[BLYP] (112̄0) HfZr₂MoC₄ surface [R3m, #160], film thickness 6.5 Å (remark: doubtful: it includes the strain energy of another functional's geometry): specific surface energy = 2.5 J/m^2
[PET-OMAD-S (machine-learned potential)] (112̄0) SrAl surface [R3̄m, #166], film thickness 4.5 Å: specific surface energy = 0.7 J/m^2
[hybrid DFT (HSE06)] (100) Sc₂Se surface [Pnma, #62], film thickness 3.6 Å (remark: doubtful: it includes the strain energy of another functional's geometry): specific surface energy = 0.9 J/m^2
[HSE12] CdHg3Se2Te2 [R3m], (11-20) surface, 8.9 Å film (remark: doubtful: it includes the strain energy of another functional's geometry): specific surface energy = 0.1 J/m^2
[DFT (PBEsol)] (100) TlHF₂ surface [I4/mcm, #140], film thickness 5.9 Å: specific surface energy = 0.2 J/m^2
[PET-OMat-S (machine-learned potential)] Y4CuIn [P21/m], (010) surface, 13.9 Å film: specific surface energy = 0.9 J/m^2
[PET-OMat-S+D3(BJ) (machine-learned potential)] (100) Cs₂GeI₄ surface [I4/mmm, #139], film thickness 5.8 Å: specific surface energy = 0.1 J/m^2
[vdW-DF-cx] (010) NbCoP surface [Pnma, #62], film thickness 3.6 Å (remark: doubtful: it includes the strain energy of another functional's geometry): specific surface energy = 2.9 J/m^2